Crystal; Space group; Case; Theory; Remark; Result
peroxide defect formed by hole self-trapping (charge state +2) in amorphous In-Ga-Zn-O (In:Ga:Zn = 5:1:6); -; charge +2, as a peroxide ion, with O bonded to Zn at 1.95 Å, Zn at 2.07 Å, and O bonded to In at 2.16 Å, Zn at 2.28 Å; DFT-r2SCAN; "a learned potential made the glass; the holes would rather be in the valence band"; "bond length d(O-O) 1.504 angstrom; highest harmonic frequency from a partial Hessian of the defect atoms only 821 cm^-1; average Bader charge of those O atoms -0.70 e"
Pd3Be; Cmcm; r2SCAN structure, axes a < c < b; LAK + Boltzmann transport with a constant mean free path; the same calculation in r2SCAN missed its lab check; "ordinary Hall effect (OHE) coefficient in a weak a-axis magnetic field at 295 K (negative for electrons) -1.91 ×10⁻¹⁰ m³/C; weak-field ordinary Hall coefficient at 295 K with the magnetic field along the b axis -1.87 ×10⁻¹⁰ m³/C; ordinary weak-field Hall coefficient at 295 K with the field along the c axis (negative for electron-like carriers) -1.34 ×10⁻¹⁰ m³/C; low-field ordinary Hall constant at 295 K, averaged over field directions (positive if hole-like) -1.71 ×10⁻¹⁰ m³/C"
OH-terminated amorphous InGaZnO4 (6.9 OH nm⁻²); -; "surface Ga atom (bonded to 5 O; 2.1 Å below the adsorbate-free surface's top heavy atom) beside intact adsorbed InCl3, coverage 0.86 per nm²"; r²SCAN+rVV10; "one small patch, and a learned potential made the glass; the surface is metastable, as it has a lower form; partly dissociated, with a bond stretched by over 18%; a bond of the surface opens"; "d_min(Ga–O) 1.83 angstrom; longest Ga–O bond length 2.27 angstrom"
polar orthorhombic (Pca21) ZrO2 with Sc on 3.12% of the cation sites and F on 1.56% of the anion sites; -; stress-free, one quasi-random Zr31ScO63F cell, lowest unconstrained path found for polarization reversal in 32 formula units; DFT-r2SCAN; "not checked against measurements; its saddle is one of uniform reversal"; barrier height for polarization switching 42.9 meV per formula unit